First-principles data

| Formula | Space group | System | Method | Result |
|---|---|---|---|---|
| triclinic C₅H₁₃N₃O₃ | P1̄, no. 2 | under biaxial strain of -1% in the (001) plane | HSE06+D3(BJ) | calculated band gap E_g 5.75 eV |
| orthorhombic hafnium zirconium nitride (HfZr₂N) | Immm, no. 71 | - | TM | average DOS within approximately ±0.2 eV of the Fermi level 0.533 states/eV per atom; mean Fermi velocity ⟨v_F⟩ 3.770 10⁵ m/s |